First-principles data

crystal; functional; remark; result; experimental value
GaSb(110)/AlSb(110) heterojunction; r2SCAN+rVV10 with HSE06 band edges; this method missed its lab check; conduction band offset (GaSb relative to AlSb) -0.42 eV; the interface of GaSb with AlSb: conduction band offset = 0.5 eV (AlSb's edge is the higher, superlattice)
CuInTe2(110)/CuGaTe2(110) heterojunction; HSE; this method missed its lab check; conduction band offset (CuInTe2 relative to CuGaTe2) -0.40 eV; -
F-43m GaAs(100) on F-43m AlAs(100), fit 2; r2SCAN+rVV10 with dielectric-dependent hybrid r2SCAN band edges; this method missed its lab check; conduction band offset (GaAs relative to AlAs) -0.24 eV; the interface of GaAs with AlAs: conduction band offset = 0.29 eV (AlAs's edge is the higher, 300 K)
MgO(100)/Ge(100) heterojunction; r2SCAN+rVV10; this method missed its lab check; conduction band offset (MgO relative to Ge) 4.53 eV; the interface of Ge with MgO: conduction band offset = 3.48 eV (MgO's edge is the higher, from measured valence offset and band gaps 7.83 and 0.67 eV, XPS core-level)
F-43m GaP(110) on F-43m AlP(110); HSE; this method missed its lab check; conduction band offset (GaP relative to AlP) 0.54 eV; -
GaSb(100)/cubic CdSe(100) heterojunction, coincidence cell 3; r2SCAN+rVV10 with HSE06 band edges; this method missed its lab check; conduction band offset (GaSb relative to CdSe) 0.36 eV; -
ZnTe(110)/InP(110) heterojunction; HSE; this method missed its lab check; conduction band offset (ZnTe relative to InP) 0.98 eV; -
CuAlSe2(110)/AlP(110) heterojunction; HSE; this method missed its lab check; conduction band offset (CuAlSe2 relative to AlP) 0.37 eV; -
CuInS2(110)/AlAs(110) heterojunction; r2SCAN+rVV10 with dielectric-dependent hybrid r2SCAN band edges; this method missed its lab check; conduction band offset (CuInS2 relative to AlAs) -0.95 eV; -
AlAs(110)/cubic CdS(110) heterojunction; r2SCAN+rVV10 with dielectric-dependent hybrid r2SCAN band edges; this method missed its lab check; conduction band offset (AlAs relative to CdS) 0.73 eV; -
GaAs(110)/Si(110) heterojunction; r2SCAN+rVV10; this method missed its lab check; conduction band offset (GaAs relative to Si) 0.26 eV; the interface of Si with GaAs: conduction band offset = 0.19 eV (in size, (110) face, amorphous Si on GaAs(110), photoemission)
I-42d CuInSe2(110) on F-43m CdS(110); r2SCAN+rVV10 with HSE06 band edges; this method missed its lab check; conduction band offset (CuInSe2 relative to CdS) -0.23 eV; the interface of CdS with CuInSe2: conduction band offset = 0 eV (in size, film, Cu-poor polycrystalline CuInSe2, chemical-bath CdS, S/Se intermixed interface, inverse photoemission and photoemission)
CuInSe2(110)/Ge(110) heterojunction; r2SCAN+rVV10 with HSE06 band edges; this method missed its lab check; conduction band offset (CuInSe2 relative to Ge) -0.74 eV; the interface of Ge with CuInSe2: conduction band offset = 0.25 eV (Ge's edge is the higher, amorphous Ge on fractured CuInSe2, staggered gaps, photoemission)
F-43m BP(100) on F-43m GaN(100), fit 2; r2SCAN+rVV10; this method missed its lab check; conduction band offset (BP relative to GaN) 1.16 eV; -
TlBiTe2(10-14)/Ca2Si(100) heterojunction; r2SCAN+rVV10 with HSE06 band edges; -; conduction band offset (TlBiTe2 relative to Ca2Si) -1.11 eV; -
AlSb(110)/InAs(110) heterojunction; HSE; this method missed its lab check; conduction band offset (AlSb relative to InAs) 1.56 eV; the interface of AlSb with InAs: conduction band offset = 1.3 eV (AlSb's edge is the higher)